Computed values

Calculations on Ag5Se3 [C2/m, no. 12] with r²SCAN yield a magnetic moment of 0.0 μB/atom.